Computed values

Compound & Symmetry & System & Method & Remark & Result \\
\hline
interstitial nitrogen just below the Al/Ru-terminated (110) surface of RuAl & - & 1.3 N/nm², most stable site at a depth of 2.15–4.3 Å & rev-vdW-DF2 & - & height of N relative to the top atomic plane of the clean surface -3.11 Å; distance from the nitrogen atom to its nearest aluminum neighbor 1.84 Å; distance from the nitrogen atom to its nearest ruthenium neighbor 2.10 Å; Bader charge of the nitrogen atom -1.63 e \\
Ga-Zn-O in the amorphous phase (Ga:Zn at. ratio 1:5) & - & Zn atom (bonded to 4 O; 3.88 Å from the defect) at an O vacancy holding one H (charge +1; as H on metal; the missing O was bonded to 1 Ga and 2 Zn; nearest metals Ga at 1.7 Å, Zn at 1.9 Å, Zn at 2.1 Å, Ga at 3.2 Å and Zn at 3.2 Å) & LAK on r2SCAN geometries & such values missed their lab check; a learned potential made the glass; the sign means little, as η is near 1 & ⁶⁷Zn C_Q 18.3 MHz \\
In-site-doped InGaZnO$_4$ (R3m, Ti/(Ti + In) = 4 at.%, N_Ti = 4.9×10²⁰ cm⁻³) & - & Ga and Zn on separate crystal planes, periodically arranged neutral dopants, cell fixed to the undoped r2SCAN one, spin-orbit interaction omitted & TASK on r2SCAN geometries & not checked against measurements; dopant states pin the Fermi level, so the carrier count is an estimate & band centre of the second-lowest Ti d impurity band in the conduction band above the VBM 3.48 eV; E$_{min}$ − E$_{VBM}$ of the second-lowest Ti d level in the conduction band 3.38 eV; top of the next-to-lowest Ti d band inside the conduction band, referenced to the VBM 3.51 eV; filling of the second-lowest Ti d level in the conduction band 0.0 %; fraction of the second-lowest Ti d conduction-band state localized on Ti 83 % \\
missing N atom near the interface of a Si$_3$N$_4$ film on Si(001) & - & distance from interface 1 into the amorphous Si$_3$N$_4$: 2.1 Å & HISS & one site in one model; a lower state of another sort isn't counted; the same calculation in HSE06 missed its lab check & E(+1/0) − E$_V$, with E$_V$ of Si 0.74 eV \\
intermediate in the aqueous cleavage of the Si-O bond of Si(OH)-O at a corner of the cube Si8O12, whose other corners bear H (a cluster model of SiO2) by water (helped by H3PO4) & - & 3 further explicit waters, etchant at 1 mol/L, associative path; at this point: adduct & B3LYP-D4/C-PCM & - & length of the Si–O bond to the leaving group 1.808 Å \\
SiC & F-43m & V on Si's site at the Si core of the Lomer edge dislocation, Burgers vector 1/2⟨110⟩, line along ⟨110⟩, glide plane (001), core structure: 5/7 ring, one defect per 12.3 Å of line & HSE06 on r2SCAN geometries & the same calculation in r2SCAN missed its lab check in Si; the crystal between the cell's cores is strongly sheared & dislocation binding energy for a Fermi level 0.34 eV above the valence band maximum, positive if attractive 0.61 eV; dislocation binding energy for a Fermi level 2.18 eV above the valence band maximum, positive if attractive 1.43 eV \\
amorphous InGaZnO_x (In/Ga/Zn molar ratio 1/3/2) & - & O atom (bonded to 1 In and 2 Ga; 2.78 Å from the defect) at an O vacancy (charge 0; the missing O was bonded to 2 In and 1 Ga; nearest metals In at 1.3 Å, In at 1.8 Å, Ga at 2.9 Å, Zn at 3.3 Å and Zn at 3.5 Å) & r2SCAN meta-GGA & such values missed their lab check; a learned potential made the glass & electric quadrupole coupling constant C_Q of the O-17 nucleus 5.72 MHz; asymmetry η$_Q$ of the quadrupole coupling tensor 0.68 \\
N on O's site near the interface of amorphous HfO2 on amorphous InGaZn4O7 & - & 0.7 Å into the amorphous HfO2 from interface 2, at a site bonded to 3 Hf & HISS & one site in one model; a metastable level in HSE06; not converged with the cell's size; the same calculation in HSE06 missed its lab check & (+1/0) charge transition level above the a-InGaZn$_4$O$_7$ VBM 2.63 eV \\
amorphous InGaZnO_x (In/Ga/Zn molar ratio 1/2/1) & - & 17 O atoms (those within 4 Å of the defect) at an O vacancy holding two H (charge 0; as two H on metals; the missing O was bonded to 2 Ga and 1 Zn; nearest metals Ga at 1.7 Å, Zn at 2.6 Å, Ga at 2.6 Å, Ga at 3.1 Å and Ga at 3.1 Å) & r2SCAN meta-GGA & not checked against measurements; a learned potential made the glass; includes a lasting rearrangement of the glass & average initial-state O 1s core-level binding energy shift relative to the same atoms in the defect-free structure -0.05 eV \\
hydroxylated ($\bar{1}$11) surface of monoclinic HfO$_2$ with 2.3 terminal OH/nm² and 2.3 bridging OH/nm² & - & band of the Si-O stretch of O bonded to two Hf and Si (one mode per cell) at the reacting site after the step O-H* + SiMe3(NMe2) → O-SiMe3* + HNMe2, in-plane cell area of 1.3 nm² & r2SCAN+rVV10 & such values missed their lab check in r2SCAN+rVV10; the product may have lower forms & harmonic vibrational wavenumber ν̃ 906 1/cm; ω$_{harm}$ (D in place of H) 895 1/cm \\
bimolecular gas-phase insertion step SiF$_2$ + MoBr$_4$ → Mo(SiBrF$_2$)Br$_3$ & - & - & ωB97X-D3(BJ) & - & r(Mo–Br) of the reacting bond in the first reactant 2.36 Å; first-reactant Mayer bond order for the Mo–Br bond that undergoes reaction 1.17; Hirshfeld charge q_Mo in reactant 1 0.49 e \\
aqueous Ge-O scission with H$_3$PO$_4$ as the etching species (Ge(OH)-OGeOH cluster for GeO) & - & 3 extra explicit H2O, [etchant] = 1 M, associative pathway & LC-ωPBE-D3(BJ)/SMD//B3LYP-D4 & this method missed its lab check & relative Gibbs energy of the pre-reactive complex (25 °C, separated reactants as zero) 10.9 kJ mol⁻¹; ΔG for forming the first intermediate, an adduct, from the separate reactants at 25 °C -18.6 kJ mol⁻¹; Gibbs free energy change from the separated reactants to the second intermediate, an adduct, at 25 °C -21.4 kJ mol⁻¹; ΔG of the product complex vs. separated reactants (25 °C) -13.6 kJ mol⁻¹ \\
zincblende BN & - & vacancy-assisted diffusion of substitutional Be on B sites, path: the lowest for long-range travel, charge -4 & r2SCAN meta-GGA & the pair may not be bound; not checked against measurements & minimum eigenvalue of ΔP$_{ij}$ = P$_{ij}$(saddle) − ⟨P$_{ij}$(ground state)⟩, averaged over orientations, P being the elastic dipole tensor (positive for expansion) -6.1 eV; second-largest eigenvalue of the migration dipole tensor P$_{sad}$ − ⟨P$_{gs}$⟩, ground state averaged over its orientations, positive sign for dilation -1.6 eV; largest principal value of the saddle-point elastic dipole tensor relative to the orientationally averaged ground-state dipole tensor (positive for lattice expansion) 14.4 eV \\
β-Si3N4(10-10) with 4.5 NH2 and 4.5 NH per nm² & - & band of the antisymmetric C-H stretch of CH3 bonded to N (the 2nd highest in wavenumber of 3 such; 4 modes per cell) at the reacting site after the step N-H* + Hf(NMe2)4 → N-Hf(NMe2)3* + HNMe2, 1.3 nm² cell & r2SCAN+rVV10 & not checked against measurements; the product may have lower forms & infrared intensity I$_⊥$ (per cell, field perpendicular to the surface plane) 55 km/mol \\
inward diffusion of P at the Si-terminated IrSi(011) surface & - & axes b < a < c, 1.3 P atoms/nm², from its most stable site on the surface to that up to 2.15 Å deep & BEEF-vdW + harmonic transition-state theory on rescaled rev-vdW-DF2 geometries and vibrations & not checked against measurements; a lower route may have been missed; the saddle leads to a state with a displaced host atom & log₁₀[k(200 °C)/s⁻¹] -12.4; log₁₀[k(300 °C)/s⁻¹] -8.1; log₁₀[k(400 °C)/s⁻¹] -5.1 \\
Al$_2$O$_3$/GaN(0001) interface & - & Ga atom (bonded to 4 N at 1.84 to 1.98 Å; 3.1 Å from the defect's centre; 4.2 Å into the GaN from the interface at the N face (000-1) of GaN) at a Ga vacancy (charge -3; 4.2 Å into the GaN from the interface at the N face (000-1) of GaN) in a stack & r2SCAN ΔSCF on HSE06 geometries & atoms' shifts narrowly missed their lab check; one small model of the interface; the glass has partly ordered & ΔBE(Ga 2p) vs. the interior average of defect-free GaN -1.42 eV \\
Si(100)-(2×1) with the dangling bond of each dimer atom saturated by H & - & band of the C-C stretch of CH bonded to two C and Ru (mixed with the bend of CH bonded to two C and Ru; the higher in wavenumber of 2 such; 2 modes per cell) at the reacting site after the step Si-H* + RuCp2 → Si-Ru(C5H5)* + CpH, in-plane cell area of 1.2 nm² & DFT (PBEsol) & the product may have lower forms & average length of the bonds undergoing the stretching vibration 1.436 Å \\
amorphous In-Zn oxide (In:Zn = 1:2) & - & O atom (bonded to 1 In and 3 Zn; 3.39 Å from the defect) at an O vacancy (charge 0; the missing O was bonded to 1 In and 3 Zn; nearest metals Zn at 1.7 Å, Zn at 1.8 Å, In at 2.2 Å, Zn at 2.7 Å and In at 3.0 Å) & LAK on r2SCAN geometries & such values missed their lab check; a learned potential made the glass; it may ionize in a larger cell; includes a lasting rearrangement of the glass; the sign means little, as η is near 1 & electric quadrupole coupling constant C_Q of the O-17 nucleus 1.94 MHz \\
gas-phase protolysis TaH3Cp2 + CH3C(O)OH → TaH2(CH3C(O)O)Cp2 + H2 & - & - & transition-state theory with Eckart tunneling on ωB97M-V//ωB97X-D3(BJ) & this method missed its lab check on rates; part of the path wasn't followed, so the barrier may be higher & log10(k$_∞$/k$_{coll}$) at 100 °C -17.7; log10(k$_∞$/k$_{coll}$) at 200 °C -15.1; log10(k$_∞$/k$_{coll}$) at 300 °C -13.5; log10(k$_∞$/k$_{coll}$) at 400 °C -12.3 \\
amorphous InGaZnO_x (In/Ga/Zn molar ratio 2/1/1) & - & 12 O atoms (those within 4 Å of the defect) at an O vacancy holding one H (charge +1; as H on metal; the missing O was bonded to 3 In and 1 Zn; nearest metals In at 2.0 Å, Zn at 2.0 Å, In at 2.3 Å, In at 2.4 Å and Ga at 3.2 Å) & r2SCAN meta-GGA & not checked against measurements; a learned potential made the glass; without the cell's charged background, about 0.2 eV higher per unit of positive charge & average initial-state O 1s core-level binding energy shift relative to the same atoms in the defect-free structure 0.24 eV \\
La-substituted cubic SrTiO$_3$ (Pm-3m) ([La] = 2.1×10²¹ cm⁻³, 12.5% of Sr sites) & - & periodically repeated neutral dopants, lattice constants fixed at the undoped r2SCAN values, no SOC & LAK on r2SCAN geometries & the same calculation in HSE06 missed its lab check; forms that distort the whole host were lower & optical mass m$_{opt}$ of the unperturbed host bands filled to the same electron concentration 0.818 m_e; bare plasma energy for the same number of electrons in the rigid bands of the undoped host 1.88 eV \\
aluminum arsenide AlAs & - & Ti replacing Al, N↑ − N↓ equivalent to 1 μB at q = 0 and 2 μB at q = -1 & HISS + one-dimensional multiphonon theory with HSE06 coupling & other routes probably dominate; such values missed their lab check badly, and real capture can be far faster & σ$_n$ (direct multiphonon, 300 K, q = 0) 1.5e-24 cm² \\
hydroxyl-covered monoclinic ZrO$_2$(001) bearing 7.5 μ-OH per nm² & - & etch step *Zr + *OH + HCl(g) + H2O(g) → *Zr-Cl + H2O(g) + H2O(g) (HCl turning OH into H2O, with H2O as the proton's relay), simulation cell of 1.07 nm² & r2SCAN+rVV10 & not checked against measurements & ΔE$_{rxn}$ with reactants and products at infinite separation 0.22 eV; overall reaction energy at the best site identified (reactants and products both separated) 0.01 eV; reaction energy before product desorption (relative to isolated reactants) -1.78 eV \\
α-cristobalite SiO2(101) with 4.9 single silanols per nm² & - & band of the O-H stretch of weakly hydrogen-bonded OH bonded to Si (the higher in wavenumber of 2 such; 2 modes per cell) at the reacting site before the step O-H* + BCl3 → O-BCl2* + HCl, 1.6 nm² cell & r2SCAN+rVV10 & such values missed their lab check in r2SCAN+rVV10; rough for a hydrogen-bonded group & anharmonic frequency (Morse estimate) 3582 1/cm \\